AlRuO4 (space group C2/m)
functional: r2SCAN+rVV10
largest atom-resolved magnetic moment: 1.16 μB
J_s: 0.00 T
energy gain of the FM state over the most stable alternative spin configuration: -38 meV per magnetic atom